- ScZrNiZn [F-43m]: r2SCAN meta-GGA magnetization M 0.00 μB/atom
- calcium pentafluoroaluminate [P212121]: r2SCAN meta-GGA E_above_hull 28 meV per atom, crystal binding energy relative to isolated atoms 5.44 eV per atom, volumetric mass density 3.27 g cm⁻³